formula & space group & system & method & result \\
\hline
CaPb2F6 & Immm & - & r²SCAN & lowest zone-center optical phonon frequency (negative if imaginary) 58.40 cm^-1; average electronic part of the relative permittivity 2.879; static refractive index n(0) averaged over directions 1.697 \\
RhKSe$_{2}$ & R3m & (0001) plane strained biaxially by +3%, remaining dimensions unchanged & HSE12 & lowest zone-center optical phonon frequency (negative if imaginary) 87.26 cm^-1 \\